DFT results

P<sub>2</sub>O<sub>2</sub>S (P-3m1, trigonal)
functional: vdW-DF-cx
formation energy: -0.65 eV/atom

CoPdPt2N (P4/mmm)
functional: HSE
remark: doubtful
formation energy: 0.16 eV/atom